Computed values

PBEsol predicts that In2GaAlSe6 (P-6m2) (at 1 GPa) has an a-axis length of 4.150 Å, a c-axis lattice parameter of 16.05 Å, a theoretical density of 5.552 g/cm³, a ⟨dNN⟩ of 2.552 Å, a minimum distance from In to its nearest neighbors of 2.779 Å and a longest In–X distance (X = first-shell neighbor) of 2.789 Å. PBE gives BaSr2MgSi2O8 (No. 164) an a-axis length of 5.555 Å, a c-axis lattice parameter of 7.071 Å, a theoretical density of 4.579 g/cm³ and a ⟨dNN⟩ of 1.865 Å. PBE+D3(BJ) predicts that 1T-PtSe2 (P-3m1) (-3% biaxial strain in the (0001) plane) has an a-axis length of 3.659 Å, a c-axis lattice parameter of 5.043 Å, a theoretical density of 10.03 g/cm³, a ⟨dNN⟩ of 2.504 Å, a minimum distance from Se to its nearest neighbors of 2.504 Å and a longest Se–X distance (X = first-shell neighbor) of 2.504 Å. Measurements on unstrained PtSe2 (CdI2 type, P-3m1) find a = 3.732, c = 5.072 Å. Measurements on unstrained PtSe2 (P-3m1) find a density of 9.53 g/cm³. PBEsol predicts that ScTaH2 (No. 47) has an a-axis length of 3.021 Å, a lattice parameter b of 3.024 Å, a c-axis lattice parameter of 4.889 Å, a theoretical density of 8.477 g/cm³, a ⟨dNN⟩ of 1.923 Å and a minimum distance from Ta to its nearest neighbors of 1.901 Å. PBE+D3(BJ) gives Ga2TeSe (No. 186) (biaxial ε∥ = +1.5%, (0001) plane) an a-axis length of 3.993 Å, a c-axis lattice parameter of 16.11 Å, a theoretical density of 5.167 g/cm³, a ⟨dNN⟩ of 2.523 Å, a minimum distance from Se to its nearest neighbors of 2.546 Å and a longest Se–X distance (X = first-shell neighbor) of 2.546 Å. PBE gives Pt5PdGe2Si (Pm) an a-axis length of 6.625 Å, a lattice parameter b of 3.575 Å, a c-axis lattice parameter of 6.675 Å, a theoretical density of 14.96 g/cm³, a ⟨dNN⟩ of 2.487 Å and a lattice parameter β (conventional cell) of 118.2 °. PBE+U gives Ba2ScMn3O8 (No. 123) an a-axis length of 3.913 Å and a c-axis lattice parameter of 11.73 Å. r²SCAN gives Zr2WVO8 (No. 65) an a-axis length of 6.720 Å, a lattice parameter b of 6.797 Å, a c-axis lattice parameter of 6.327 Å, a theoretical density of 6.265 g/cm³, a ⟨dNN⟩ of 1.977 Å and a minimum distance from V to its nearest neighbors of 2.035 Å. PBEsol gives HfZr (No. 187) an a-axis length of 3.168 Å, a c-axis lattice parameter of 5.064 Å, a theoretical density of 10.18 g/cm³, a ⟨dNN⟩ of 3.123 Å, a minimum distance from Zr to its nearest neighbors of 3.123 Å and a longest Zr–X distance (X = first-shell neighbor) of 3.168 Å. PBE predicts that MnFeP8 (No. 9) has an a-axis length of 5.093 Å, a lattice parameter b of 10.51 Å, a c-axis lattice parameter of 11.07 Å and a lattice parameter β (conventional cell) of 92.00 °. PBE gives NaLiNi2O4 (No. 12) (biaxial ε∥ = +2%, (001) plane) an a-axis length of 10.27 Å, a lattice parameter b of 2.891 Å, a theoretical density of 4.526 g/cm³, a ⟨dNN⟩ of 2.017 Å, a minimum distance from Li to its nearest neighbors of 2.237 Å and a longest Li–X distance (X = first-shell neighbor) of 2.265 Å. PBE gives IrPt2NiSi4 (Pm) an a-axis length of 5.438 Å, a lattice parameter b of 3.536 Å, a c-axis lattice parameter of 5.993 Å, a theoretical density of 10.86 g/cm³, a ⟨dNN⟩ of 2.396 Å and a lattice parameter β (conventional cell) of 90.10 °.